Formula & Symmetry & Case & Theory & Remark & Result \\
\hline
Ba$_2$AgO$_4$ & Fmmm & - & GGA-PBEsol & - & mean density of states in a window of roughly ±0.4 eV centred on E$_F$ 0.470 states/eV per atom \\
(100) SrInP surface & P4/nmm & 10.7 Å thick film & vdW-DF-C09 & - & workfunction 3.22 eV \\
(010) InAl$_3$P$_4$ surface & Cm & 3.9 Å thick film & r²SCAN & - & E$_{vac}$ − E$_{CBM}$ 3.60 eV \\
Nb2CoSi2 & C2/m & (010) surface, 3.7 Å film & HSE12s & doubtful: it includes the strain energy of another functional's geometry & γ$_{surf}$ 2.83 J m-2 \\